At the PBEsol level, GaAs: GaAs with 1 B and 2 H added, and 1 Ga removed, in charge state −2, structure 62e543 shows a total energy change from the initial state of 0.26 eV.
According to r2SCAN, rock-salt gadolinium phosphide has a V/N of 24 A^3/atom.
At the r²SCAN+rVV10 level, SrThSb (space group I4/mmm) (face: (0 0 1)) shows an area fraction of {001} facets in the Wulff shape of 43 %.
According to LDA, dilute Sb in Cu (250 °C, −1.5 GPa) (remark: positive pressure is hydrostatic tension) has a binding energy of a vacancy to the solute of 0.608 eV, a lattice relaxation volume of the solute of 11.0 Å³, an impurity diffusion activation energy of 1.73 eV and a decimal logarithm of the solute diffusion coefficient in square centimetres per second of -18.72.